Calculated properties

HgPbS2 [P4/mmm] by DFT-PBEsol (remark: doubtful) => mixing energy relative to PbS and HgS in the Fm-3m structure 32.70 meV/atom